At the RPBE level, interstitial O at the asymmetric 52.2° grain boundary (3 -4 0)/(2 -11 10) (Σ75) in bcc Mo (site ranked 42 of 142 from the most stable by a learned potential, 0.67 solute atoms per nm²) (remark: not checked against measurements) shows an impurity segregation energy from the most stable site in the molybdenum bulk (negative if the impurity is bound) of -1.73 eV.